Simulation summary

germanium (110), monolayer hydrogen-terminated (one H per top Ge atom), after 2.2 H per nm² are replaced by chlorine, 1.36 nm² cell by HSE06//r²SCAN+rVV10 (remark: r2SCAN+rVV10 missed its lab check on level shifts) -> shift of the vacuum level from the unmodified surface (against the potential deep in the slab) 0.70 eV
GaN(10$\bar{1}$0):NH$_{2}$,H (one NH$_{2}$ per top Ga, one H per top N) + 6.1 HCl nm⁻², 0.99 nm² cell by rev-vdW-DF2//r²SCAN+rVV10 -> shift of the vacuum level from the unmodified surface (against the potential deep in the slab) 1.08 eV
Si(111), with one OH on each top Si atom, after replacing 7.8 OH per nm² by Cl, 1.15 nm² cell by r²SCAN+rVV10 (remark: this method missed its lab check on level shifts) -> shift of the vacuum level from the unmodified surface (against the potential deep in the slab) 1.47 eV
SrTiO$_{3}$(001) (tetragonal, TiO$_{2}$-terminated), bare before adsorption of 7.4 HF per nm², 1.21 nm² cell by HSE06//r²SCAN+rVV10 (remark: a rebuilt layer, which a real surface needn't reach) -> shift of the vacuum level from the unmodified surface (against the potential deep in the slab) 0.15 eV